transition-state theory on ωB97M-V//r²SCAN+rVV10 run on amorphous HfO2 with 6.7 OH/nm², reaction O-H* + Hf(NMe2)4 → O-Hf(NMe2)3* + HNMe2 (Hf(NMe2)4 = tetrakis(dimethylamido)hafnium) at a full inhibitor layer of octylphosphonic acid (bound by OctPO3H2 + OH* → PC8H17O3* + H* + H2O; 5.0 per nm²), less one molecule per cell,, 1.19 nm² cell, gas at 10 Pa (remark: not checked against measurements; from a constrained structure, not a true saddle; one patch of a glass that a learned potential made; the reference layer relaxed to a lower form; with estimated vibrations) finished: log10[k(250 °C)/s⁻¹] for the adsorbed precursor state reacting = -40.8
transition-state theory on HSE06-D3(BJ)//r²SCAN+rVV10 run on amorphous SiO2 with 4.1 OH/nm², reaction O-H* + Ru(EtCp)2 → O-Ru(EtCp)* + EtCpH (Ru(EtCp)2 = bis(ethylcyclopentadienyl)ruthenium) at a full inhibitor layer of benzoic acid (bound by PhCOOH + OH* → C7H5O2* + H2O; 3.4 per nm²), 1.45 nm² cell, gas at 10 Pa (remark: not checked against measurements; from a constrained structure, not a true saddle; one patch of a glass that a learned potential made; the slab has a lower form; with estimated vibrations) finished: log10[k(250 °C)/s⁻¹] for the adsorbed precursor state reacting = -60.6
transition-state theory on ωB97M-V//r²SCAN+rVV10 run on H-passivated Ge(100)-2×1 with each dimer atom bonded to one H, reaction Ge-H* + Hf(NMe2)4 → Ge-NMe2* + HfH(NMe2)3 (Hf(NMe2)4 = tetrakis(dimethylamido)hafnium), 1.28 nm² cell, gas at 10 Pa (remark: r2SCAN+rVV10 missed its lab check on sticking probabilities; a lower path may exist; with estimated vibrations) finished: log10[k(250 °C)/s⁻¹] for the adsorbed precursor state reacting = 3.3
transition-state theory on rev-vdW-DF2//r²SCAN+rVV10 run on hydroxylated m-ZrO2(-111) with 4.5 × 10¹⁴ bridging OH/cm², reaction Ru(acac)2(CO)2 → RuC12H14O6* (in which its C bonds to the surface's O; Ru(acac)2(CO)2 = bis(acetylacetonato)dicarbonylruthenium), 1.33 nm² cell, gas at 10 Pa (remark: this method missed its lab check on sticking probabilities; crowded by its periodic images; includes a rearrangement of the surface; the adsorbed molecule has a nearly broken bond; the saddle may be that of another motion; with estimated vibrations) finished: log10[k(250 °C)/s⁻¹] for the adsorbed precursor state reacting = -12.0
transition-state theory on rev-vdW-DF2//r²SCAN+rVV10 run on NH2- and H-passivated Si(100)-(2×1) with one of each on every dimer and the NH2 groups lined up on a single side of the row, reaction Si-H* + MoO2Cl2 → Si-(MoO2Cl2·H)*, 1.18 nm² cell, gas at 10 Pa (remark: this method missed its lab check on sticking probabilities; an approximate top, which may be no true saddle) finished: log10[k(250 °C)/s⁻¹] for the adsorbed precursor state reacting = 4.7
transition-state theory on rev-vdW-DF2//r²SCAN+rVV10 run on bare Mo(110), reaction HfCp2Me2 → C12H15Hf* + H* (by C-H scission; HfCp2Me2 = bis(cyclopentadienyl)dimethylhafnium), 1.12 nm² cell, gas at 10 Pa (remark: this method missed its lab check on sticking probabilities; a lower path may exist; other bonds change too; the adsorbed molecule has a nearly broken bond; the saddle may be that of another motion; with estimated vibrations) finished: log10[k(250 °C)/s⁻¹] for the adsorbed precursor state reacting = 2.7
transition-state theory on HSE06-D3(BJ)//r²SCAN+rVV10 run on amorphous Si3N4 functionalized with fluorine at 4.3 atoms/nm² and NH at 4.3 groups/nm², reaction N-H* + Ru(PhEt)(Et-chd) → N-Ru(Et-chd)(PhEt·H)* (Ru(PhEt)(Et-chd) = (1-ethyl-1,4-cyclohexadiene)(ethylbenzene)ruthenium), 1.16 nm² cell, gas at 10 Pa (remark: r2SCAN+rVV10 missed its lab check on sticking probabilities; a higher saddle may lie on the way; a lower path may exist; crowded by its periodic images; its edge-sharing tetrahedra may be unusually reactive; one patch of a glass that a learned potential made; the slab has a lower form; with estimated vibrations) finished: log10[k(250 °C)/s⁻¹] for the adsorbed precursor state reacting = -9.8
transition-state theory on optB88-vdW//r²SCAN+rVV10 run on clean (110) facet of W, reaction SiH(NMe2)3 → SiH(NMe2)2* + NMe2* (SiH(NMe2)3 = tris(dimethylamino)silane) at a full inhibitor layer of butanethiol (bound by BuSH → C4H9S* + ½ H2; 6.1 per nm²), less one molecule per cell,, 1.48 nm² cell, gas at 10 Pa (remark: not checked against measurements; from a constrained structure, not a true saddle; the inhibitors move aside, over an unknown barrier; the reference layer relaxed to a lower form; with estimated vibrations) finished: log10[k(250 °C)/s⁻¹] for the adsorbed precursor state reacting = -38.0
transition-state theory on HSE06-D3(BJ)//r²SCAN+rVV10 run on hydroxylated wz-ZnO(0001) slab with a bridging OH surface density of 5.6 nm⁻², reaction Ru(EtCp)2 → Ru(EtCp)* + EtCp* (Ru(EtCp)2 = bis(ethylcyclopentadienyl)ruthenium) at a full inhibitor layer of butanethiol (bound by BuSH + OH* → C4H9S* + H2O; 5.5 per nm²), 1.44 nm² cell, gas at 10 Pa (remark: not checked against measurements; from a constrained structure, not a true saddle; the polar slab has an unscreened field; with estimated vibrations) finished: log10[k(250 °C)/s⁻¹] for the adsorbed precursor state reacting = -84.3
transition-state theory on rev-vdW-DF2//r²SCAN+rVV10 run on amorphous Al2O3 with 7.2 OH/nm², reaction SiMe2(NMe2)2 → SiMe2(NMe2)* + NMe2* (with one of the surface's OH pulled off it and onto the Si in the product's settled form, so that the unit has no bond to the surface; SiMe2(NMe2)2 = bis(dimethylamino)dimethylsilane), 1.11 nm² cell, gas at 10 Pa (remark: this method missed its lab check on sticking probabilities; one patch of a glass that a learned potential made; other bonds change too; the saddle covers only part of the step; the slab has a lower form; with estimated vibrations) finished: log10[k(250 °C)/s⁻¹] for the adsorbed precursor state reacting = -4.6
transition-state theory on optB88-vdW//r²SCAN+rVV10 run on clean (100) surface of TiN, reaction Ru(cymene)(chd) → Ru(chd)* + cymene* (Ru(cymene)(chd) = (1,3-cyclohexadiene)(p-cymene)ruthenium) at a full inhibitor layer of acetylacetone (enol) (bound by Hacac → C5H7O2* + ½ H2; 3.4 per nm²), 1.78 nm² cell, gas at 10 Pa (remark: not checked against measurements; a structure isn't fully relaxed; a surface atom is drawn up, over an unknown barrier; from a constrained structure, not a true saddle; its electronic state is in doubt; the top may be a constrained point on the way into the layer; with estimated vibrations) finished: log10[k(250 °C)/s⁻¹] for the adsorbed precursor state reacting = -59.1
transition-state theory on HSE06-D3(BJ)//r²SCAN+rVV10 run on Cu2O(100) (5.6 bridging OH/nm², a model of copper's native oxide) after O-H* + MoOCl4 → O-MoOCl3* + HCl, with its product in place, reaction MoOCl3* + H2 → MoHCl3(OH)*, 1.43 nm² cell, gas at 10 Pa (remark: not checked against measurements; its electronic state is in doubt; the precursor's own reaction is doubtful; with estimated vibrations) finished: log10[k(250 °C)/s⁻¹] for the adsorbed precursor state reacting = -6.6